Computed values

- NaLiTiF6 (P312, trigonal): LDA transverse speed of sound in a polycrystal 3.283 km/s, elastic Debye temperature 494.6 K
- La3Y2Sn3 (P63/mcm, hexagonal), Bi_{Sn} center, substituted fraction x = 1/12: HSE06 (remark: doubtful: it includes the strain energy of another functional's geometry) substitution energy -0.33 eV